Computed values

(0001)-oriented α-Al2O3 with 5.1 HBr/nm² adsorbed on a previously adsorbate-free surface, 1.37 nm² surface cell by r2SCAN+rVV10 -> average Bader charge, before surface modification, on surface O atoms that receive 1 added H -1.71 e, mean net atomic charge (Bader) after modification, surface O with 1 added H neighbors -1.53 e, avg. O-Al back bond length, surface before modification, intact bonds, surface O with 1 added H 1.791 Å, final mean length of surviving O–Al back bonds at surface O coordinated by 1 added H 1.969 Å
initially clean Al(100) after adsorption of 3.1 H atoms per nm², 1.27 nm² surface cell by r2SCAN+rVV10 -> average Bader charge, before surface modification, on surface Al atoms that receive 1 added H 0.00 e, mean net atomic charge (Bader) after modification, surface Al with 1 added H neighbors 0.48 e, mean Al–Al back-bond length before modification, for back bonds that stay intact, surface Al bonded to 1 of the added H 2.839 Å, mean Al–Al back-bond length after modification, intact back bonds of surface Al bonded to 1 added H 2.841 Å
surface formed by adsorbing HF on bare AlN(10-10) at an areal density of 2.2 nm⁻², 0.93 nm² surface cell by r2SCAN+rVV10 -> average Bader charge, before surface modification, on surface N atoms that receive 1 added H -2.42 e, mean net atomic charge (Bader) after modification, surface N with 1 added H neighbors -2.08 e, avg. N-Al back bond length, surface before modification, intact bonds, surface N with 1 added H 1.804 Å, final mean length of surviving N–Al back bonds at surface N coordinated by 1 added H 1.885 Å
initially clean Ir(111) after adsorption of 5.2 H atoms per nm², 0.76 nm² surface cell by r2SCAN+rVV10 -> average Bader charge, before surface modification, on surface Ir atoms that receive 1 added H -0.07 e, mean net atomic charge (Bader) after modification, surface Ir with 1 added H neighbors -0.01 e, mean Ir–Ir back-bond length before modification, for back bonds that stay intact, surface Ir bonded to 1 of the added H 2.699 Å, mean Ir–Ir back-bond length after modification, intact back bonds of surface Ir bonded to 1 added H 2.721 Å